Simulation summary

tetragonal AgLiSe (P4/mmm, No. 123); DFT-PBEsol; min. optical phonon freq. at Γ (imag. as negative) -66.70 cm-1
cubic Ta2MoHg (Fm-3m, No. 225); DFT-PBEsol; min. optical phonon freq. at Γ (imag. as negative) 117.4 cm-1
SnSi5 (P31m); DFT-PBE; min. optical phonon freq. at Γ (imag. as negative) 75.88 cm-1
tetragonal NaZnAs (P4/nmm, No. 129); DFT (LDA); min. optical phonon freq. at Γ (imag. as negative) 73.43 cm-1
cubic BaCd3S4 (Pm-3m, No. 221); DFT-PBE; min. optical phonon freq. at Γ (imag. as negative) -84.85 cm-1
PbZrO3 (P4mm); DFT-PBEsol; min. optical phonon freq. at Γ (imag. as negative) -57.68 cm-1
orthorhombic PtNiSi2 (Pmc21, No. 26), at 10 gigapascals; DFT-PBEsol; min. optical phonon freq. at Γ (imag. as negative) 90.16 cm-1
CuAlI4, two-dimensional crystal, ε_biax = +0.5% in plane; DFT-PBE; min. optical phonon freq. at Γ (imag. as negative) -39.08 cm-1
trigonal In2AlSb2As (P3m1, No. 156), -1.2% isotropic strain within the (0001) plane; DFT (r2SCAN); min. optical phonon freq. at Γ (imag. as negative) 33.97 cm-1
tetragonal Na4PtO4 (I4/m, No. 87); MACE-MPA-0 (machine-learned potential); min. optical phonon freq. at Γ (imag. as negative) 115.4 cm-1
beta-Sn, -2.4% axial strain along [110] at fixed cross-section; GFN1-xTB (tight binding); min. optical phonon freq. at Γ (imag. as negative) -53.56 cm-1
hexagonal HfB2 (P6/mmm, No. 191), in the AlB2 lattice; DFT (r2SCAN); min. optical phonon freq. at Γ (imag. as negative) 555.9 cm-1
monoclinic WPdSi (Cm, No. 8); PET-OMAD-S (machine-learned potential); min. optical phonon freq. at Γ (imag. as negative) 47.51 cm-1
rhombohedral RbLaS2 (R-3m, No. 166), +0.8% uniaxial strain parallel to [0001]; DFT-PBEsol; min. optical phonon freq. at Γ (imag. as negative) 67.38 cm-1; average high-frequency dielectric constant 4.813; static refractive index n(0) averaged over directions 2.194; signed birefringence (n_ε − n_ω) -0.270
rhombohedral Sc2InAl2N5 (R-3m, No. 166), +1% uniaxial strain parallel to [0001]; MACE-MPA-0 (machine-learned potential); min. optical phonon freq. at Γ (imag. as negative) 93.65 cm-1
tetragonal La2AsF2Cl (P4mm, No. 99); PET-MAD-S 1.6 (machine-learned potential); min. optical phonon freq. at Γ (imag. as negative) 63.85 cm-1
yuanjiangite (AuSn), -2% uniaxial strain parallel to [11-20]; DFT-PBEsol; min. optical phonon freq. at Γ (imag. as negative) 53.72 cm-1
trigonal PtCuAl2 (P-3m1, No. 164); EAM (force field); min. optical phonon freq. at Γ (imag. as negative) 108.6 cm-1
trigonal CdPbSeTe (P3m1, No. 156), in the CdHgSeTe lattice; MACE-MPA-0 (machine-learned potential); min. optical phonon freq. at Γ (imag. as negative) -27.40 cm-1
rhombohedral Ge9Si (R3m, No. 160); DFT-PBE; min. optical phonon freq. at Γ (imag. as negative) 45.24 cm-1
defect chalcopyrite HgGa2Se4 (I-4), +1.5% uniaxial strain along [001], other dimensions held; DFT-PBEsol; min. optical phonon freq. at Γ (imag. as negative) 49.49 cm-1
trigonal In8Se5S3 (P3m1, No. 156); PBE+D3(BJ); min. optical phonon freq. at Γ (imag. as negative) 13.79 cm-1
tetragonal CdZnO2 (P-4m2, No. 115); PW91; min. optical phonon freq. at Γ (imag. as negative) 97.10 cm-1
LaLuO3 (P3m1), +1.6% uniaxial strain along [0001], other dimensions held; DFT-PBE; min. optical phonon freq. at Γ (imag. as negative) 90.76 cm-1; average high-frequency dielectric constant 4.475